Calculated properties

We ran r2SCAN with a full core hole on an O atom (neighbours Ga at 1.86 Å (which has 4 O), Ga at 1.92 Å (5 O), Ga at 1.98 Å (6 O)) in Ga₂O₃ in the amorphous state (quenched sample no. 8, free of defects, convolved with a 1 eV broadening function, energies calibrated on the observed peak of ZnO) (remark: such values missed their lab check; a learned potential made the glass) and found that its O K-edge absorption threshold (taken at a cross-section of 0.25 Mb) is 532.31 eV, its E_centroid (O K-edge XAS, 528–548 eV) is 539.03 eV, its O K-edge NEXAFS peak position (1st of 2) is 534.1 eV and its energy position of oxygen K-edge XANES peak 2 of 2 is 540.3 eV.
We ran harmonic transition-state theory on r2SCAN+rVV10//rev-vdW-DF2 on the dissociation of adsorbed MoF₅ into adsorbed MoF₄ and F on F-precovered Mo(110) (10.7 F atoms per nm²) (slab cell with a surface area of 1.12 nm²) (remark: the same calculation in rev-vdW-DF2 missed its lab check on clean surfaces' barriers; the layer has a lower arrangement that the search missed; the layer rearranges into a higher form than its reference, and a lower one may exist; may be too fast, as any rise to the separated fragments isn't counted) and found that its log10(reaction probability per collision from the gas) at 300 °C, site blocking by the layer ignored is 0.0.